formula & functional & remark & upper bound on log10(k∞/s⁻¹) at 200 °C & upper bound on log10(k∞/s⁻¹) at 300 °C & upper bound on log10(k∞/s⁻¹) at 400 °C \\
\hline
the gas-phase reaction AlMe2Cl(NH2Me) → AlMe2Cl + MeNH2 & a collision-limit estimate on PBE0-D3(BJ) & not checked against measurements & 4.3 & 6.7 & 8.3 \\
gas-phase reaction Si(allyl)(OMe)3 → Si(OMe)3 + allyl & a collision-limit estimate on PBE0-D3(BJ) & not checked against measurements & -15.8 & -9.6 & -5.3 \\
gas-phase reaction NbF5(SMe2) → NbF5 + Me2S & a collision-limit estimate on CCSD(T)//PBE0-D3(BJ) & not checked against measurements & 7.9 & 9.6 & 10.8 \\
gas-phase reaction ZnCl2(NH2Me) → ZnCl2 + MeNH2 & a collision-limit estimate on ωB97M-V//PBE0-D3(BJ) & not checked against measurements & 6.0 & 7.8 & 9.1 \\
gas-phase reaction Bi(OiPr)3 → Bi(OiPr)2 + OiPr & a collision-limit estimate on CCSD(T)//PBE0-D3(BJ) & not checked against measurements & -11.3 & -5.7 & -1.8 \\
the gas-phase reaction Ta(NEt)(OH)3 → Ta(NEt)(OH)2 + OH & a collision-limit estimate on CCSD(T)//PBE0-D3(BJ) & not checked against measurements & -38.8 & -28.8 & -21.8 \\
gas-phase reaction SbH2(NCO) → SbH2 + NCO & a collision-limit estimate on ωB97M-V//PBE0-D3(BJ) & not checked against measurements & -16.2 & -10.3 & -6.2 \\
gas-phase reaction [AlMe2(NEt2)]2 → 2 AlMe2(NEt2) & a collision-limit estimate on r2SCAN-D4//PBE0-D3(BJ) & not checked against measurements & -3.0 & 1.1 & 3.9 \\